oxidation of the Ge–Si linkage in the SiGe model compound GeH3–SiH3 with AcOOH in H2O, 3 further explicit waters, etchant at 1 mol/L, one-step oxidation by r2SCAN-D4/SMD//B3LYP-D4 (remark: this method missed its lab check; the change with temperature is unreliable; ωB97M-V's barriers for Ge and SiGe are far above those from measured etch rates) → log10 of the Eyring rate per bond in s⁻¹ (80 °C, 1 mol/L of etchant) 0.8
B(OH)2-OSi(OH)3 + H3O⁺ acid hydrolysis reaction in water (B-O cleavage, borosilicate glass cluster model), no further explicit waters, etchant at 1 mol/L, associative path by DLPNO-CCSD(T)/CBS//B3LYP-D4 plus ωB97M-V/SMD solvation (remark: this method missed its lab check; the change with temperature is unreliable; with so few waters the separated reactants lie too high, so the etchant seems too reactive) → log10 of the Eyring rate per bond in s⁻¹ (80 °C, 1 mol/L of etchant) 0.8, log10 of the Eyring rate per bond in s⁻¹ (160 °C, 1 mol/L of etchant) 1.9
cleavage of the Si–O bond in Si(OH)3-OH by aqueous HF2⁻, 3 further explicit waters, etchant at 1 mol/L, associative path by DLPNO-CCSD(T)/CBS//B3LYP-D4 plus ωB97M-V/SMD solvation (remark: this method missed its lab check; the change with temperature is unreliable) → log10 of the Eyring rate per bond in s⁻¹ (80 °C, 1 mol/L of etchant) 2.8
aqueous oxidation of the Si-Si bond of SiH2(SiH3)-SiH3 (a cluster model of silicon) by H2O2 with H3O⁺, 3 further explicit waters, etchant at 1 mol/L, its parts already together, one-step oxidation by PBE0-D3(BJ)/SMD//B3LYP-D4 (remark: this method missed its lab check; the change with temperature is unreliable) → log10 of the Eyring rate per bond in s⁻¹ (80 °C, 1 mol/L of preassociated etchant) -5.9
reaction in water in which HO2⁻ retains its O–O bond while cleaving the Ga–N bond of a Ga(OH)2(H2O)-NHGa(OH)2(H2O) cluster used to model GaN, 3 further explicit waters, etchant at 1 mol/L, a path on which the metal first binds the new group by r2SCAN-D4/SMD//B3LYP-D4 (remark: this method missed its lab check; the change with temperature is unreliable; the metal has fewer neighbors than in many solids, so may react far more easily than its film; the metal may hold too few waters; ωB97M-V's barriers on metals are below measured ones; forms with a further bridge, which can be much lower, were left out) → log10 of the Eyring rate per bond in s⁻¹ (80 °C, 1 mol/L of etchant) 3.0
the aqueous oxidation of the Si-H bond of Si(OH)3-H by HO2⁻, 3 further explicit waters, etchant at 1 mol/L, multistep oxidation by DLPNO-CCSD(T)/CBS//B3LYP-D4 plus ωB97M-V/SMD solvation (remark: this method missed its lab check; the change with temperature is unreliable) → log10 of the Eyring rate per bond in s⁻¹ (80 °C, 1 mol/L of etchant) 5.4
reaction in water in which HF and H3O⁺ jointly split the Ti–N bond of a Ti(OH)3-NH2 cluster mimicking an oxidized titanium nitride surface, 3 further explicit waters, etchant at 1 mol/L, its parts already together, a path on which the metal first binds the new group by r2SCAN-D4/SMD//B3LYP-D4 (remark: this method missed its lab check; the change with temperature is unreliable; the metal has fewer neighbors than in many solids, so may react far more easily than its film; the metal may hold too few waters; ωB97M-V's barriers on metals are below measured ones) → log10 of the Eyring rate per bond in s⁻¹ (80 °C, 1 mol/L of preassociated etchant) 6.9
aqueous cleavage of the Si-B bond of SiH2(OH)-BH3⁻ (a cluster model of boron-doped silicon) by HF, 3 further explicit waters, etchant at 1 mol/L, direct path with no adduct by LC-ωPBE-D3(BJ)/SMD//B3LYP-D4 (remark: this method missed its lab check; the change with temperature is unreliable) → log10 of the Eyring rate per bond in s⁻¹ (80 °C, 1 mol/L of etchant) 0.4
the aqueous cleavage of the In-P bond of In(OH)2(H2O)-PH2 (a cluster model of InP) by HCl, 3 further explicit waters, etchant at 1 mol/L, its parts already together, a path on which the metal first binds the new group by ωB97M-V/C-PCM//B3LYP-D4 (remark: this method missed its lab check; the change with temperature is unreliable; the metal has fewer neighbors than in many solids, so may react far more easily than its film; the metal may hold too few waters; ωB97M-V's barriers on metals are below measured ones) → log10 of the Eyring rate per bond in s⁻¹ (80 °C, 1 mol/L of preassociated etchant) -1.7
breaking of the Si–O bond by an aqueous F⁻ ion in a Si(NHSiH3)(OSiH3)(OH)-OSiH3 cluster representing silicon oxynitride, 3 further explicit waters, etchant at 1 mol/L, associative path by PBE0-D3(BJ)/SMD//B3LYP-D4 (remark: this method missed its lab check; the change with temperature is unreliable) → log10 of the Eyring rate per bond in s⁻¹ (80 °C, 1 mol/L of etchant) 0.6
aqueous cleavage of the Si-N bond of Si(OH)3-NH2 (a cluster model of silicon nitride) by water (helped by acetic acid), 3 further explicit waters, etchant at 1 mol/L, associative path by LC-ωPBE-D3(BJ)/SMD//B3LYP-D4 (remark: this method missed its lab check; the change with temperature is unreliable; ωB97M-V's Si-N barriers are far below those from measured etch rates) → log10 of the Eyring rate per bond in s⁻¹ (80 °C, 1 mol/L of etchant) 8.5
aqueous-phase HCl attack that cleaves the Sn–O bond of the Sn-silicate model cluster Sn(OH)3-OSi(OH)3, 3 further explicit waters, etchant at 1 mol/L, its parts already together, a path on which the metal first binds the new group by ωB97M-V/C-PCM//B3LYP-D4 (remark: this method missed its lab check; the change with temperature is unreliable; the metal has fewer neighbors than in many solids, so may react far more easily than its film; the metal may hold too few waters; ωB97M-V's barriers on metals are below measured ones; forms with a further bridge, which can be much lower, were left out) → log10 of the Eyring rate per bond in s⁻¹ (80 °C, 1 mol/L of preassociated etchant) 4.0